Computed values

Compound & Method & Ionization potential (IP) [eV] \\
\hline
rosiaite-type MnSb2O6(0001) surface & r²SCAN & 5.91 \\